compound & system & method & remark & result \\
\hline
CH$_{2}$NH$_{2}$* dissociation to CHNH$_{2}$* + H* at the (111) surface of molybdenum & - & harmonic transition-state theory on RPBE//rev-vdW-DF2 & - & log10 of the forward rate constant in s⁻¹ (200 °C) 7.1; log10 of the forward rate constant in s⁻¹ (300 °C) 8.1; log10 of the forward rate constant in s⁻¹ (400 °C) 8.9; log10 of the backward rate constant in s⁻¹ (300 °C, per site at unit coverages) 7.1 \\
fragmentation of Ru(10-11)-bound BN(C(CH$_{3}$)(NCH$_{3}$))(CH$_{3}$) into adsorbed atomic boron and adsorbed N,N'-dimethylacetamidinate (Me-amd) & Me-amd: N,N'-dimethylacetamidinate & harmonic transition-state theory on rev-vdW-DF2 & this method missed its lab check on barriers & log10 of the forward rate constant in s⁻¹ (200 °C) 1.9; log10 of the forward rate constant in s⁻¹ (300 °C) 3.7; log10 of the forward rate constant in s⁻¹ (400 °C) 5.0; log10 of the backward rate constant in s⁻¹ (300 °C, per site at unit coverages) 3.9 \\
Me-amd* + H$_{2}$O* → HMe-amd* + OH* on the Cu(111) surface & HMe-amd: N,N'-dimethylacetamidine, Me-amd: N,N'-dimethylacetamidinate & harmonic transition-state theory on rev-vdW-DF2 & this method missed its lab check on barriers & log10 of the forward rate constant in s⁻¹ (200 °C, per site at unit coverages) 10.2; log10 of the forward rate constant in s⁻¹ (300 °C, per site at unit coverages) 10.2; log10 of the forward rate constant in s⁻¹ (400 °C, per site at unit coverages) 10.2; log10 of the backward rate constant in s⁻¹ (300 °C, per site at unit coverages) 11.6 \\
reaction Rh(MeCp)(chd)* → Rh(chd)* + (MeCp)* on Rh(111) & chd: 1,3-cyclohexadiene & harmonic transition-state theory on rev-vdW-DF2 & this method missed its lab check on barriers; the path may rise further; only an estimate, as no saddle converged & log10 of the forward rate constant in s⁻¹ (200 °C) 8.5; log10 of the forward rate constant in s⁻¹ (300 °C) 9.1; log10 of the forward rate constant in s⁻¹ (400 °C) 9.5; log10 of the backward rate constant in s⁻¹ (300 °C, per site at unit coverages) -8.8; log10 of the reaction probability per collision from the gas (300 °C) 0.0 \\